| formula | symmetry | case | functional | remark | result |
|---|---|---|---|---|---|
| monoclinic HfO2 | P21/c | Mg on Hf's site next to Ti on Hf's site, charge 0, atom: Ti with 6 O at 1.92 to 2.30 Å, part of the defect | r2SCAN ΔSCF | such values missed their lab check, which had only other elements | core-level Ti 2p binding-energy shift (relative to Ti on Hf's site at charge 0) -0.20 eV; initial-state part of the Ti 2p shift (relative to Ti on Hf's site at charge 0) -0.26 eV; final-state (screening) part of the Ti 2p shift (relative to Ti on Hf's site at charge 0) 0.06 eV |
| HfZrO4 | Pc | defect pair of a Mg-for-Hf substitution and a Ti-for-Hf substitution, polar orthorhombic phase, Hf and Zr in alternate (001) planes, charge 0, atom: Ti with 6 O at 1.84 to 2.29 Å, part of the defect | r2SCAN ΔSCF | such values missed their lab check, which had only other elements | core-level Ti 2p binding-energy shift (relative to Ti on Hf's site at charge 0) -0.24 eV; initial-state part of the Ti 2p shift (relative to Ti on Hf's site at charge 0) -0.35 eV; final-state (screening) part of the Ti 2p shift (relative to Ti on Hf's site at charge 0) 0.11 eV |
| rutile (TiO2) | - | Tc-for-Ti substitution, charge +3, atom: Ti with 6 O at 1.83 to 2.14 Å, 3.6 Å from the defect | r2SCAN ΔSCF | such values missed their lab check, which had only other elements | core-level Ti 2p binding-energy shift (relative to the perfect crystal) -0.12 eV; initial-state part of the Ti 2p shift (relative to the perfect crystal) -0.18 eV; final-state (screening) part of the Ti 2p shift (relative to the perfect crystal) 0.06 eV |
| m-phase HfO2(010) film between TiN(001) contacts with 3.7 added oxygen atoms per square nanometer | - | Ti atom (bonded to 2 N at 1.86 Å and 2 O at 1.87 Å; 1.8 Å from the defect's centre; 0.9 Å outside the electrode's outer plane) at a Ti vacancy (in the electrode's outer plane) in a stack | LAK ΔSCF on r2SCAN geometries | atoms' shifts narrowly missed their lab check; one small model of the interface; includes a wider rearrangement of the stack; atoms move off their sites | core-level Ti 2p binding-energy shift (relative to the same atom without the defect) 0.24 eV |
| TiN(111)/o-Hf0.5Zr0.5O2/TiN(111) capacitor with 5.6 excess O atoms/nm² | - | Ti atom (bonded to 4 N at 2.05 to 2.13 Å and 2 O at 2.14 to 2.21 Å; bonded to the added N; in the electrode's outer plane that the polarization points towards) at interstitial N (1.5 Å outside the electrode's outer plane that the polarization points towards) in a stack | PBEsol ΔSCF on r2SCAN geometries | atoms' shifts narrowly missed their lab check; one small model of the interface; the oxide has a head-to-head domain wall; includes a wider rearrangement of the stack | core-level Ti 2p binding-energy shift (relative to the same atom without the defect) -0.02 eV; initial-state part of the Ti 2p shift (relative to the same atom without the defect) -0.12 eV; final-state (screening) part of the Ti 2p shift (relative to the same atom without the defect) 0.10 eV |
| m-phase ZrO2(010) film between TiN(001) contacts with 5.5 added oxygen atoms per square nanometer | - | Ti atom (bonded to 1 O at 1.96 Å, 5 N at 2.02 to 2.35 Å and 1 F at 2.08 Å; bonded to the added F; in the electrode's outer plane) at F on O's site (2.0 Å into the monoclinic ZrO2(010) from the electrode's outer plane) in a stack | LAK ΔSCF on r2SCAN geometries | atoms' shifts narrowly missed their lab check; one small model of the interface | core-level Ti 2p binding-energy shift (relative to the same atom without the defect) -0.26 eV |
| monoclinic HfO2(001) sandwiched between Ti3AlC(001) electrodes | - | Ti atom (bonded to 2 C at 2.02 Å, 1 O at 2.05 Å and 2 Al at 2.83 to 2.91 Å; bonded to the added O; 2.2 Å into the electrode from the electrode's other outer plane) at interstitial O (4.1 Å into the electrode from the electrode's outer plane) in a stack | PBEsol ΔSCF on r2SCAN geometries | atoms' shifts narrowly missed their lab check; one small model of the interface; the stack's own moments are left out | core-level Ti 2p binding-energy shift (relative to the same atom without the defect) 0.27 eV; initial-state part of the Ti 2p shift (relative to the same atom without the defect) 0.23 eV; final-state (screening) part of the Ti 2p shift (relative to the same atom without the defect) 0.04 eV |
| molybdenite (MoS2) | P63/mmc | defect pair of a F-for-S substitution and a Ti-for-Mo substitution, 2H polytype, at the measured lattice, charge -1, atom: Ti with 1 F at 2.17 Å and 5 S at 2.39 to 2.40 Å, part of the defect | PBEsol ΔSCF on r2SCAN geometries | such values missed their lab check, which had only other elements | core-level Ti 2p binding-energy shift (relative to Ti on Mo's site at charge -2) 0.71 eV |
| TiN(001)/amorphous Ta2O5/TiN(001) with an excess of 5.2 O atoms nm⁻² | - | Ti atom (bonded to 5 N at 1.99 to 2.16 Å; 2.2 Å from the defect's centre; in the electrode's outer plane) at C on O's site (in the electrode's outer plane) in a stack | LAK ΔSCF on r2SCAN geometries | atoms' shifts narrowly missed their lab check; one small model of the interface; includes a wider rearrangement of the stack; atoms move off their sites | core-level Ti 2p binding-energy shift (relative to the same atom without the defect) -0.55 eV |
| beta-Si3N4 | - | defect pair of a Ti-for-Si substitution and a N vacancy, charge +3, on the N site with 3 Si at 1.73 Å, atom: Ti with 4 N at 1.85 to 2.27 Å, part of the defect | PBEsol ΔSCF on r2SCAN geometries | such values missed their lab check, which had only other elements; less sure, as charge may have moved towards the hole | core-level Ti 2p binding-energy shift (relative to Ti on Si's site at charge 0) 1.75 eV |